Computed values

DD-PBE0 run on trigonal F2 O6 P2 Te1 in #147, point defect v_F×, 33 atoms/cell finished: computed largest gap near EF = 3.761 eV, computed energy separation between the highest filled and lowest empty states = 3.761 eV, total magnetization of the cell = 1 μB, largest atomic spin magnetic moment = 0.287 μB
HSE06 hybrid DFT run on Sr2ZrO4 in Pbam finished: computed largest gap near EF = 5.152 eV, computed energy separation between the highest filled and lowest empty states = 5.152 eV
optB88-vdW run on Ga4Al3N7 in Cm, Zn substituting for Ga (site 4 of 4), 1 in 8 finished: computed largest gap near EF = 2.533 eV, computed energy separation between the highest filled and lowest empty states = 0.000 eV
DD-RSH-CAM run on orthorhombic LaYO₃ in #62, point defect H_O (4-fold site), 1/24 substitution finished: computed largest gap near EF = 4.416 eV, computed energy separation between the highest filled and lowest empty states = 2.130 eV, total magnetization of the cell = 1 μB, largest atomic spin magnetic moment = 0.075 μB
HSE06 hybrid DFT run on CsLaIn2I6 in R3, Cd substituting for In (site 1 of 2), 12.5% Cd finished: computed largest gap near EF = 1.202 eV, computed energy separation between the highest filled and lowest empty states = 0.725 eV, total magnetization of the cell = 1 μB, largest atomic spin magnetic moment = 0.503 μB
r2SCAN meta-GGA run on zinc-blende MgSe in F-43m, Ge substituting for Se, 1 in 27 finished: computed largest gap near EF = 1.333 eV, computed energy separation between the highest filled and lowest empty states = 0.000 eV; vs experimental value: undoped MgSe (zinc blende, F-43m): band gap = 4.05 eV (300 K)
HSE06 hybrid DFT run on Cd7HgSe7Te in Cm finished: computed largest gap near EF = 1.013 eV, computed energy separation between the highest filled and lowest empty states = 1.013 eV
DFT-LDA run on Li3H3N2 in Pm, O substituting for N (4-fold site), 1 in 8 finished: computed largest gap near EF = 0.949 eV, computed energy separation between the highest filled and lowest empty states = 0.000 eV